Simulation summary

Task: estimate the r²SCAN result for Mg segregated to the coincidence interface between Mo(110) and Si-terminated 3C-SiC(111) (one solute atom per 0.84 nm², matched at 6:5 surface cells, rotated by 19.5°, SiC strained by 2.3% and 0.2%) (remark: not checked against measurements; an idealized interface, with no sites tried inside the SiC).
Answer: solute binding energy at the most stable site relative to a substitutional site in bulk Mo, negative if bound -0.69 eV

Q: What does r²SCAN give for BAs (F-43m) with Cd on 3.12% of the B sites (1.1×10²¹ cm⁻³) (periodic array of neutral dopants, at the undoped r2SCAN lattice, no spin-orbit coupling) (remark: not checked against measurements)?
A: The spectral weight retained by the unfolded band at EF is 54 %, the Cd band character at EF is 11 % and the wavefunction weight of the undoped band on the replaced atom at kF is 1.4 %.

Task: estimate the HSE result for O-vacancy diffusion along the (110) twin boundary in m-HfO2 (charge +2) (remark: the same calculation in r2SCAN missed its lab check; no finite-size charge correction).
Answer: migration energy along [001] 0.83 eV, migration energy barrier for the in-plane direction perpendicular to [001] 0.87 eV and migration barrier along the easiest direction, referenced to bulk -0.01 eV

Task: estimate the HSE result for the Mg–Ga complex (Mg_Al–Ga_Al) in alpha-alumina [No. 167] (charge 0, spin 1/2, about C1 symmetry, nucleus: O with 3 Al at 1.86 to 1.95 Å and 1 Ga at 2.08 Å, 2.54 Å from the atom with the most spin).
Answer: smallest-magnitude principal value of the ¹⁷O hyperfine tensor 1.98 MHz, oxygen-17 hyperfine interaction tensor eigenvalue with the middle absolute value 2.17 MHz, ¹⁷O A-tensor eigenvalue of largest magnitude -25.3 MHz and core-polarization contribution to the ¹⁷O isotropic hyperfine coupling constant 7.29 MHz

Q: What does PBE0-D3(BJ)/SMD//B3LYP-D4 with no outer waters give for [Hf(OH)2(H2O)6]²⁺ + C6H6O3 = [Hf(C6H5O3)(OH)(H2O)4]²⁺ + 3 H2O (aqueous) (ligand, in any protonation state: maltolate) (remark: not checked against measurements, and ωB97M-V/SMD's mean absolute error on binding constants is 9.3 log units)?
A: The log K at 25 °C is 13.2.

Task: estimate the LAK on r2SCAN geometries result for a Ga atom (bonded to 5 O; 3.26 Å from the defect) at an O vacancy with one H 2.4 Å away (charge -1; as H on metal; the missing O was bonded to 2 Ga and 1 Zn; the metals nearest to the vacant site are Ga at 1.5 Å, Zn at 1.7 Å, Ga at 2.1 Å, Ga at 2.6 Å and Ga at 2.9 Å) in amorphous gallium-zinc oxide (5:1 Ga:Zn) (remark: such values missed their lab check; a learned potential made the glass; metals trap two of the electrons).
Answer: C_Q (e²qQ/h) of ⁷¹Ga 19.4 MHz

Task: estimate the r2SCAN molecular dynamics result for the recoil ejection of O from the surface of initially bare Al(111), then modified (added O: 10.9 per nm²) (kick along the outward normal to the O atom, which has 3 O-Al bonds to the surface and lies 0.02 Å below the highest atom, 0.83 nm² cell at 0 K, one trajectory after a recoil of 10.81 eV).
Answer: O restoring force (t = 4.82 fs) 4.90 eV/Å, O restoring force (t = 10.29 fs) 5.81 eV/Å, O restoring force (t = 15.91 fs) 4.10 eV/Å, O restoring force (t = 24.4 fs) 1.77 eV/Å, O restoring force (t = 34.61 fs) 1.19 eV/Å and O restoring force (t = 44.48 fs) 0.80 eV/Å

Q: What does LAK on r2SCAN geometries give for a Ga atom (with a share of the trapped electrons; neighbours O at 1.89, 1.91 and 1.94 Å; nearest metal Ga at 2.72 Å; 1.71 Å from the defect) at an O vacancy (charge 0; the missing O was bonded to 2 Ga and 1 Zn; nearest metals Ga at 1.5 Å, Ga at 1.7 Å, Zn at 2.6 Å, Zn at 3.2 Å and Ga at 3.6 Å) in amorphous gallium-zinc oxide (2:1 Ga:Zn) (remark: such values missed their lab check; a learned potential made the glass; the sign means little, as η is near 1)?
A: The C_Q (e²qQ/h) of ⁷¹Ga is 17.2 MHz and the EFG asymmetry parameter η is 0.92.

Task: estimate the r2SCAN ΔSCF result for Y on La's site next to interstitial O in hexagonal La2O3 [P-3m1] (charge +2, on the O site with 4 La at 2.37 to 2.45 Å, atom: O with 1 O at 1.48 Å and 5 La at 2.54 to 3.03 Å, bonded to the defect's own O) (remark: such values missed their lab check).
Answer: O 1s BE shift referenced to the same crystallographic site in the pristine host 3.48 eV, O 1s binding energy minus its site-averaged value in the defect-free lattice 3.21 eV, initial-state O 1s binding-energy shift with respect to the corresponding site in the pristine crystal 2.90 eV and final-state term of the O 1s CLS (referenced to the equivalent site in the defect-free bulk) 0.58 eV

Task: estimate the r²SCAN result for an In atom (bonded to 6 O; 3.40 Å from the defect) at interstitial H (charge -1; as a hydroxyl; nearest metals Ga at 2.5 Å, Zn at 2.7 Å, Ga at 2.8 Å, Zn at 2.9 Å and In at 2.9 Å) in amorphous oxide with a metal composition of In:Ga:Zn = 1:3:6 (remark: such values missed their lab check, which had only other elements; a learned potential made the glass; metals trap two of the electrons, and in HSE06 such forms are almost never as stable as charge +1; includes a lasting rearrangement of the glass; the sign means little, as η is near 1).
Answer: ¹¹⁵In NQCC (C_Q) 86 MHz and EFG asymmetry parameter η 0.98

Q: What does r²SCAN give for an O atom (bonded to 1 In and 2 Ga; 3.92 Å from the defect) at an O vacancy (charge +2; the missing O was bonded to 3 Ga; nearest metals Ga at 1.9 Å, Ga at 2.1 Å, Ga at 2.4 Å, Ga at 3.1 Å and In at 3.3 Å) in amorphous In-Ga oxide (In:Ga = 1:2) (remark: not checked against measurements; a learned potential made the glass; without the cell's charged background, about 0.2 eV higher per unit of positive charge; with the core hole its sign may differ)?
A: The ΔEB(O 1s, initial state) with respect to the pristine-film O average is 0.46 eV and the initial-state O 1s core-level shift (CLS) from the same atom's binding energy in the pristine structure is 0.66 eV.

Task: estimate the rev-vdW-DF2 result for the band of the Ge-N stretch of N bonded to two C and Ge (the higher in wavenumber of 2 such; one mode per cell) at the reacting site after the step Hf(NEtMe)4 → Hf(NEtMe)3* + NEtMe* on p(2×2) buckled-dimer reconstruction of clean Ge(100) (1.3 nm² cell) (remark: not checked against measurements; the product may have lower forms).
Answer: surface-normal component of the infrared intensity per cell 2.1 km/mol